compound  space group  case  functional  remark  result
rhombohedral AlGaIn5N7  R3m  (0001) in-plane biaxial strain of +1.2%  DFT-PBE  -  ε⊥ (normal to the (0001) plane) -0.650 %
CoZn2O3  Cm  -  DFT-r2SCAN  -  max. atomic spin moment ms 2.546 μ_B
cubic HfSe2  Fm-3m  -  DFT (LDA)  -  density of states within about 0.2 eV of the Fermi energy 0.307 states/eV per atom; Fermi-surface average of vF 5.674 10⁵ m/s; energy difference ΔE with respect to the P21/c phase 266.0 meV per atom
rhombohedral Sb2SeTe2  R3m  -  PET-OMAD-S+D3(BJ) (machine-learned potential)  -  elastic stiffness coefficient c44 44.63 GPa; Poisson's ratio from the Hill-averaged bulk and shear moduli 0.288
Hf2Ag  I4/mmm  -  SevenNet-0 (machine-learned potential)  -  formation energy per atom -0.13 eV/atom
Zr2Ni2Ge3Si  Pm  -  PW91  doubtful: it includes the strain energy of another functional's geometry  formation energy per atom -0.42 eV/atom
tetragonal SrLi4Se2I2  P4/mmm  shear strain of +4.5% between the [001] and [100] directions  HSE06@PBE  -  computed bandgap 3.08 eV
SrHfSb2Te2  P4mm  -  DFT-PBE  -  formation energy per atom -0.77 eV/atom